Calculations on an In atom (bonded to 5 O; 2.76 Å from the defect) at an O vacancy (charge 0; the missing O was bonded to 3 In and 1 Ga; nearest metals In at 1.5 Å, In at 2.4 Å, Ga at 2.5 Å, In at 2.6 Å and In at 2.8 Å) in amorphous In-Ga oxide (In:Ga = 3:1) with HSE06 on r2SCAN geometries (remark: such values missed their lab check, which had only other elements; a learned potential made the glass; it may ionize in a larger cell; includes a lasting rearrangement of the glass; the sign means little, as η is near 1) yield a ¹¹⁵In NMR quadrupolar coupling parameter C_Q of -145 MHz.
With DFT-r2SCAN, we obtain for an In atom (bonded to 4 O and 1 H; to 5 O without the defect; 2.02 Å from the defect) at an O vacancy holding one H (charge -1; as H on metal; the missing O was bonded to 3 In; nearest metals In at 2.0 Å, In at 2.1 Å, In at 2.3 Å, In at 3.1 Å and In at 3.3 Å) in non-crystalline In–Ga–Zn oxide with [In]:[Ga]:[Zn] = 4:1:1 (remark: such values missed their lab check, which had only other elements; a learned potential made the glass; metals trap two of the electrons, and in HSE06 such forms are almost never as stable as charge +1; includes a lasting rearrangement of the glass) a ¹¹⁵In NMR quadrupolar coupling parameter C_Q of 292 MHz and an EFG tensor asymmetry of 0.56.
With r2SCAN with semicore states, we obtain for an In atom (bonded to 6 O at 2.05 to 2.43 Å) (the higher in coupling of 2 such) in amorphous InGaO_x (In/Ga = 1/1) (defect-free, quenched sample 7) (remark: such values missed their lab check, which had only other elements; a learned potential made the glass) a ¹¹⁵In NMR quadrupolar coupling parameter C_Q of -224 MHz.
Calculations on an In atom (bonded to 6 O; to 5 O without the defect; 3.79 Å from the defect) at interstitial H (charge -1; as a hydroxyl; nearest metals Zn at 2.4 Å, Ga at 2.5 Å, Ga at 2.5 Å, Ga at 2.6 Å and Zn at 3.3 Å) in non-crystalline In–Ga–Zn oxide with [In]:[Ga]:[Zn] = 2:1:3 with DFT-r2SCAN (remark: such values missed their lab check, which had only other elements; a learned potential made the glass; metals trap two of the electrons, and in HSE06 such forms are almost never as stable as charge +1; includes a lasting rearrangement of the glass) yield a ¹¹⁵In NMR quadrupolar coupling parameter C_Q of 206 MHz and an EFG tensor asymmetry of 0.26.